Q: What does r2SCAN shifted to the HSE06 gap give for CeCrN₂H (P4/mmm, No. 123)?
A: The ordinary-ray index of refraction at a wavelength of 589 nm is 4.97 and the refractive index for 589 nm light polarised parallel to the c-axis is 4.04.

Task: estimate the r2SCAN result for Pd2GaAs (P21/c).
Answer: Pd-4d N(EF) per eV per Pd atom 0.18, Ga-4s N(EF) per eV per Ga atom 0.064, Ga-4p N(EF) per eV per Ga atom 0.18, As-4s N(EF) per eV per As atom 0.054 and As-4p N(EF) per eV per As atom 0.32

Q: What does r2SCAN give for PdPt₅Ga₂ (Pbam, No. 55)?
A: The Pd-4d N(EF) per eV per Pd atom is 0.79, the Pt-5d N(EF) per eV per Pt atom is 0.88, the Ga-4s N(EF) per eV per Ga atom is 0.21 and the Ga-4p N(EF) per eV per Ga atom is 0.14.

Task: estimate the r2SCAN result for Zr₂CrAl₃ (P6₃/mmc, No. 194).
Answer: principal EFG component Vzz at the Zr site 0.36 ×10²¹ V/m², quadrupole asymmetry parameter for zirconium 0.00, absolute value of the nuclear quadrupole coupling constant of zirconium 1.53 MHz, highest pure quadrupole resonance frequency of zirconium 0.458 MHz, principal EFG component Vzz at the Cr site 2.53 ×10²¹ V/m² and quadrupole asymmetry parameter for chromium 0.00

Q: What does r2SCAN give for Cu₂Cl₃ (Cc, No. 9)?
A: The shortest Cu–Cl bond length is 2.21 angstrom.

Q: What does r2SCAN give for Ti₄Sb₃ (I4̄3d, No. 220)?
A: The reflectivity for light of wavelength 450 nm is 44 %, the reflectivity for light of wavelength 550 nm is 42 %, the reflectivity for light of wavelength 633 nm is 46 % and the reflectivity for light of wavelength 650 nm is 46 %.

Task: estimate the r2SCAN+rVV10 result for Nb2NiSe6 (C2/m).
Answer: bulk modulus B0 41 GPa

Task: estimate the r2SCAN+rVV10 result for C₆H₅NO₂S₃ (P2₁/c, No. 14).
Answer: ΔE_hull 235 meV per atom, E_coh 4.76 eV per atom and ρ_calc 1.80 g cm⁻³